DFT results

formula  case  functional  remark  result
Ga-Zn-O in the amorphous phase (Ga:Zn at. ratio 5:1)  Ga atom (bonded to 4 O; to 5 O without the defect; 3.74 Å from the defect) at an O vacancy holding one H (charge +1; as H on metal; the missing O was bonded to 3 Ga; nearest metals Ga at 1.8 Å, Ga at 2.3 Å, Ga at 3.1 Å, Zn at 3.1 Å and Ga at 3.5 Å)  LAK on r²SCAN geometries  such values missed their lab check; a learned potential made the glass  ⁷¹Ga C_Q 23.0 MHz
dissociation of Ta(NH)I4* into Ta(NH)I3* and I* on N-terminated ε-TaN(10-11)  -  optB88-vdW//rev-vdW-DF2  this method puts whole depositions too far uphill; a pose with a barely broken bond is lower  ΔE_r (each adsorbed species calculated separately) -0.34 eV